{"formula": "bare Ru(0001) vs. a-SiO2 (4.1 OH/nm²)", "case": "initial uptake of (ethylcyclopentadienyl)(pyrrolyl)ruthenium after the inhibitor aniline (100 Pa; a full layer wherever it stays), precursor at 10 Pa", "xc": "transition-state theory on optB88-vdW//r²SCAN+rVV10 (no better than guessing on published processes)", "remark": "r2SCAN+rVV10 missed its lab check on sticking probabilities; first steps on ideal surfaces, not a film's selectivity; one patch of a glass that a learned potential made; the limits are for a further step that takes 1 s or no time; the slab has a lower form; this approach missed its lab check on selectivity; uptake on Ru(0001) may be too high; uptake on SiO2 is rough", "lower limit of log10 of the uptake-rate ratio Ru(0001)/SiO2 at 250 °C": 0.0, "upper end of the range of log10(rate on Ru(0001) / rate on SiO2) for uptake at 250 °C": 2.4}